Task: estimate the HSE06 on r²SCAN geometries result for a Ga atom (bonded to 4 O; 3.31 Å from the defect) at interstitial H (charge +1; as a hydroxyl; nearest metals Zn at 2.3 Å, Zn at 2.3 Å, Zn at 2.6 Å, Zn at 2.6 Å and In at 2.8 Å) in glassy InGaZnO4 (remark: such values missed their lab check; a learned potential made the glass; the sign means little, as η is near 1).
Answer: C_Q (e²qQ/h) of ⁷¹Ga -15.0 MHz